Calculated properties

1. aqueous [Pd(C2H3O2)(OH)(H2O)2], square planar, singlet, ligand bound by 1 carboxyl O; ligand, in any protonation state: acetate: B3LYP-D4/C-PCM with no outer waters Pd–O_carboxyl bond distance 2.018 Å, length of the Pd–O(H) bond 1.966 Å, shortest Pd–Ow bond distance 2.091 Å, longest Pd–water bond distance 2.096 Å